| formula | case | functional | remark | transition-state destabilisation relative to the clean surface, both energies referenced to the gas (positive = less stable) [eV] |
|---|---|---|---|---|
| reaction Rh(CH2CHCHCH2)(Cp)* + O* → Rh(CH2CHCHCH)(Cp)* + OH* on Rh(111) precovered with 10.2 O per nm² | surface cell area 1.57 nm² | RPBE//rev-vdW-DF2 | only an estimate, as no saddle converged; the clean surface's cell may differ in width; it binds differently on the clean surface; the top lies below the separated reactants or products | 0.97 |